{"formula": "C4O2Se4", "sg": "P2_1/c", "case": "biaxial ε∥ = +0.75%, (010) plane", "xc": "rVV10", "electron band mass [m₀]": 1.78}
{"formula": "ZrNb2C2", "sg": "Immm", "xc": "r2SCAN+SOC", "density of states N(E) averaged over approximately EF ± 0.2 eV [states/eV per atom]": 0.297}
{"formula": "W2TiMoTe8", "sg": "Pmm2", "xc": "r2SCAN+rVV10", "remark": "doubtful: two programs disagree under rev-vdW-DF2", "unit-cell parameter b [angstrom]": 14.06}
{"formula": "double perovskite Cs2NaYbCl6", "case": "(001)-plane biaxial strain: +2.4%, cell clamped out of plane", "xc": "rSCAN", "electron band mass [m₀]": 0.40}
{"formula": "InB3N3P", "sg": "Amm2", "xc": "GFN1-xTB (tight binding)", "density of states N(E) averaged over approximately EF ± 0.2 eV [states/eV per atom]": 0.334}
{"formula": "Y2MnS4", "sg": "Cmc2_1", "case": "non-spin-polarized", "xc": "PBEsol", "density of states N(E) averaged over approximately EF ± 0.4 eV [states/eV per atom]": 0.642}
{"formula": "Ca4N2HBr", "sg": "R-3m", "xc": "HSE06", "remark": "doubtful: it includes the strain energy of another functional's geometry", "enthalpy of formation [eV atom⁻¹]": -1.15}
{"formula": "Lu2AlSi2", "sg": "Immm", "xc": "HSE06", "calculated band gap [eV]": 0.00}
{"formula": "ZnSnBi2", "sg": "Pmmn", "case": "-2% uniaxial deformation along [001]", "xc": "r²SCAN", "maximum distance from Zn to its first-shell neighbors [angstrom]": 3.462, "mean lateral strain ε_lat [%]": 0.797}
{"formula": "C20H20S2", "sg": "P-1", "xc": "r2SCAN0", "calculated minimum vertical band gap [eV]": 4.315}
{"formula": "MnFe3Ni12", "sg": "P4/mmm", "xc": "HSE06", "density of states N(E) averaged over approximately EF ± 0.4 eV [states/eV per atom]": 0.161, "spin polarization near the Fermi level [%]": 27.68, "maximum spin magnetic moment on a single atom [Bohr magnetons]": 3.966}
{"formula": "Ta8NbV5", "sg": "Pm", "case": "-1% uniaxial strain along [100]", "xc": "r²SCAN", "lattice parameter a [angstrom]": 6.885, "unit-cell parameter b [angstrom]": 4.567, "length of lattice vector c [angstrom]": 7.887, "ρ_calc [g/cm³]": 12.98, "average nearest-neighbor distance [angstrom]": 2.669, "minimum first-shell distance around Nb [angstrom]": 2.686}
{"formula": "MgNdNi2P2", "sg": "P-3m1", "xc": "SevenNet-l3i5 (machine-learned potential)", "enthalpy of formation [eV atom⁻¹]": -0.90}
{"formula": "Fe3Al (triiron aluminide)", "sg": "Fm-3m", "case": "+1.5% uniaxial deformation along [110]", "experimental value": "unstrained Fe3Al (Fm-3m): density 6.7 g/cm³", "xc": "PBEsol", "ρ_calc [g/cm³]": 7.076, "average nearest-neighbor distance [angstrom]": 2.448, "minimum first-shell distance around Al [angstrom]": 2.450, "maximum distance from Al to its first-shell neighbors [angstrom]": 2.464, "mean lateral strain ε_lat [%]": -0.436}
{"formula": "V4GaPb", "sg": "P4/mmm", "xc": "r²SCAN", "remark": "doubtful: two programs disagree under PBEsol", "k at 589 nm": 2.789}
{"formula": "Co3Pd2Ge3", "sg": "P3m1", "xc": "HSE06", "net magnetization [μ_B/atom]": 0.64}
{"formula": "VSnSe2Te2", "sg": "P2/m", "xc": "optB88-vdW", "remark": "not the ground state", "net magnetization [μ_B/atom]": 0.14}
{"formula": "In4BiS3", "sg": "I4/mmm", "case": "P = 3 GPa", "xc": "BEEF-vdW", "density of states N(E) averaged over approximately EF ± 0.2 eV [states/eV per atom]": 0.359}
{"formula": "PdPt2NiGe2", "sg": "P3m1", "case": "at 4.5 GPa", "xc": "N12", "average volume per atom [Å³ per atom]": 14.2}
{"formula": "Ga2AlP3", "sg": "Cm", "case": "Cm configuration, 50% heteroatomic pairs", "xc": "PBEsol", "average volume per atom [Å³ per atom]": 20.2}
{"formula": "Co3NiS6", "sg": "R-3", "xc": "LDA", "calculated band gap [eV]": 0.00}
{"formula": "K2ScRuO6", "sg": "Fm-3m", "xc": "LDA", "enthalpy of formation [eV atom⁻¹]": -2.17}
{"formula": "C8O4Te2", "sg": "Pnnm", "xc": "rVV10", "lowest ω_opt(Γ) (< 0 if imaginary) [cm^-1]": 20.07}
{"formula": "Sr2FeTaO6", "sg": "Fm-3m", "xc": "WC", "net magnetization [μ_B/atom]": 0.49}
{"formula": "C4H6Se2", "sg": "Fdd2", "xc": "TM", "electron band mass [m₀]": 1.09}
{"formula": "AgPbOBr", "sg": "P4/nmm", "case": "P = 3 GPa", "xc": "r²SCAN", "calculated band gap [eV]": 0.90}
{"formula": "InAl2NSb2", "sg": "Cm", "xc": "LDA", "enthalpy of formation [eV atom⁻¹]": -0.36}
{"formula": "HfIr5Al4", "sg": "P4/mmm", "xc": "LAK", "remark": "doubtful: it includes the strain energy of another functional's geometry", "enthalpy of formation [eV atom⁻¹]": -1.11}
{"formula": "CdCoF5", "sg": "Immm", "case": "+2.4% shear strain between [010] and [001]", "xc": "HSE06", "average nearest-neighbor distance [angstrom]": 1.933, "minimum first-shell distance around Co [angstrom]": 1.833, "maximum distance from Co to its first-shell neighbors [angstrom]": 1.960}
{"formula": "Mn4Co8Ge3Si", "sg": "R-3m", "xc": "r²SCAN", "enthalpy of formation [eV atom⁻¹]": -0.35}
{"formula": "IrHgO4", "sg": "P2/m", "xc": "PBEsol", "average nearest-neighbor distance at the 3-coordinate O site [angstrom]": 2.099}
{"formula": "C7H4F2Se", "sg": "P21/m", "xc": "HISS+SOC", "remark": "doubtful", "reciprocal of the direction-averaged inverse hole effective mass [m₀]": 1.318}